Computed values

| formula | space group | functional | remark | result |
|---|---|---|---|---|
| ZnAl2B6 | P6/mmm | PET-OMAD-S (machine-learned potential) | - | elastic constant C11 524.4 GPa; elastic constant C12 77.95 GPa; elastic constant C13 0.51 GPa; elastic constant C33 351.4 GPa; elastic constant C44 -0.23 GPa |
| cubic Fe₆Ga₂N | Fm3̄m, No. 225 | DFT (r2SCAN) | doubtful: the cell is unstable against strain in DFT | elastic constant C11 102.5 GPa; elastic constant C12 145.2 GPa; elastic constant C44 55.75 GPa |
| cubic Si₃Sn | Fm3̄m, No. 225 | DFT-PBEsol | doubtful: the cell is unstable against strain in DFT | elastic constant C11 61.39 GPa; elastic constant C12 93.31 GPa; elastic constant C44 -18.04 GPa |
| In6Al2N3As5 | R3m | PET-OMat-S (machine-learned potential) | - | elastic constant C11 -380.9 GPa; elastic constant C12 516.0 GPa; elastic constant C13 45.26 GPa; elastic constant C33 138.7 GPa; elastic constant C44 8.34 GPa |